PW91 predicts that MgBC (11-20) (P-6m2, hexagonal) (10.0 Å thick film) has an average DOS within approximately ±0.2 eV of the Fermi level of 0.194 states/eV per atom.
DFT (LDA) predicts that Sn2CSi9 (P3) (remark: doubtful: it includes the strain energy of another functional's geometry) has an E<sub>f</sub> of 0.14 eV/atom.